| Compound | Theory | Minimum bond length from adsorbed-species silicon to surface ruthenium [angstrom] | Minimum bond length from adsorbed-species oxygen to surface ruthenium [angstrom] | Minimum bond length from adsorbed-species carbon to surface ruthenium [angstrom] | d(C–Si) in the adsorbate [angstrom] | d(Si–O) in the adsorbate [angstrom] | Maximum O–C bond distance in the adsorbate [angstrom] |
|---|---|---|---|---|---|---|---|
| Si(CH₃)(OC(CH₃)(CHC(CH₃)(O))) adsorbate on the (0001) surface of ruthenium | rev-vdW-DF2 | 2.36 | 2.05 | 2.20 | 1.88 | 1.77 | 1.47 |